Within DFT-PBEsol, Ag1 Cs3 K2 Sb2 [R-3m] (remark: doubtful) is found to have a directional harmonic mean hole mass ⟨1/m_h*⟩⁻¹ of 1.174 m0.